DFT results

bond-order (force field) predicts that CdZn3Te4 (space group No. 156) (biaxially strained by +1.2% in the (0001) plane) has a volume of 29.4 Å³/atom. DFT-PBE gives VW2MoSi8 (space group No. 10) (biaxially strained by -2% in the (010) plane) a density of states within about 0.4 eV of the Fermi level of 0.249 states/eV per atom, an energy relative to the unstrained cell of 19.45 meV/atom and a mean in-plane stress, positive in tension of -11.98 GPa. DFT (r2SCAN) gives AgSn3 (space group No. 221) a volume of 24.8 Å³/atom. DFT (r2SCAN) gives MoW3Te8 (space group No. 44) (remark: doubtful: it includes the strain energy of another functional's geometry) a formation energy of -0.13 eV/atom. PBE+SOC gives InGaPSb (space group P3m1) a density of states within about 0.2 eV of the Fermi level of 0.135 states/eV per atom. DFT-PBE predicts that NaLiO (space group P63/mmc) has a calculated band gap of 2.83 eV. DFT-PBE predicts that InGaAlP3 (space group Imm2) (on the lattice of InGaAlAs3) has a shear modulus (Hill average) of 36.87 GPa, a Young's modulus (Hill average) of 84.30 GPa, a Poisson's ratio (Hill average) of 0.143, a longitudinal speed of sound in a polycrystal of 5.177 km/s and a transverse speed of sound in a polycrystal of 3.341 km/s. HSEsol gives Ga2AlPAs2 (space group No. 156) a calculated smallest direct gap of 1.881 eV. MACE-MPA-0 (machine-learned potential) predicts that LaYO3 (space group Cm) has a formation energy of -3.61 eV/atom. DFT-PBEsol predicts that ZrTiO4 (space group No. 51) ([010] axis strained uniaxially by +1.5%) has a volume of 12.8 Å³/atom. DFT-PBE predicts that face-centered cubic Pt has a bulk modulus of 249 GPa. In experiments on it, the bulk modulus is 276.4 GPa (300 K, isothermal, reduced from shock-wave data). PBE+D3 gives α-NaAlO2 ([1-100] axis strained uniaxially by +0.5%) (remark: doubtful) a hole mass (harmonic mean over directions) of 1.052 m_e.